Computed values

## AuHfZn$_{4}$ (No. 191)
PBEsol results
density of states within about 0.4 eV of the Fermi level: 0.356 states/eV per atom

## AsS$_{3}$Se$_{2}$Zr$_{4}$ (No. 12)
PBEsol results
formation energy: -1.47 eV per atom

## Zr3NbN3 (Cmcm), (110) surface, 12.6 Å film
WC results
remark: doubtful: it includes the strain energy of another functional's geometry
surface energy: 3.04 J/m²

## CaLaSi$_{2}$ (No. 63), (001) facet, slab thickness = 13.1 Å
HSE06 results
density of states within about 0.2 eV of the Fermi level: 0.355 states/eV per atom

## BaMg2AuAg (I4mm), (100) surface, 4.5 Å film
HSE06 results
work function: 2.86 eV

## Th4CuAg3As4O4 (I-42m)
r2SCAN results
formation energy: -2.08 eV per atom

## TiNiAl2 (Cmcm), (001) surface, 6.2 Å film
MEAM (force field) results
surface energy: 1.88 J/m²

## K2HgGeSe4 (I-42m), (100) surface, 11.9 Å film
PET-OMat-S+D3(BJ) (machine-learned potential) results
surface energy: 0.35 J/m²

## AgInSn2 (P4/mmm), (110) surface, 4.7 Å film
MS-B86bl results
remark: doubtful
work function: 4.31 eV

## S$_{6}$Sc$_{5}$Y (No. 12), (010) facet, slab thickness = 5.5 Å
r2SCAN+SOC results
computed band gap: 0.00 eV

## Cu$_{2}$RhTa (No. 119), neutral Cu vacancy (site 2 of 2), vs. pure elements, 36 atoms/cell
PBEsol results
formation energy: 1.61 eV

## I$_{6}$Mg$_{2}$Mn (No. 162), freestanding sheet, thickness 1 layer
r2SCAN+rVV10 results
cleavage energy: 0.20 J/m²

## InTe (Fm-3m), Lu substituting for In, 1 in 16
PBEsol+D3(BJ) results
remark: doubtful: it includes the strain energy of another functional's geometry
substitution energy: -1.74 eV

## AgCu$_{2}$Ni (No. 123), substitutional Au impurity at the Ni site, site fraction 1/8
HSE06 results
remark: doubtful: it includes the strain energy of another functional's geometry
substitution energy: -0.54 eV

## Pt$_{4}$Rh$_{3}$Ru$_{2}$ (No. 12), (100) facet, slab thickness = 10.9 Å
optB88-vdW results
work function: 5.40 eV

## C$_{3}$Mo$_{4}$N$_{5}$Ti$_{4}$ (No. 156)
HSE06 results
density of states within about 0.4 eV of the Fermi level: 0.361 states/eV per atom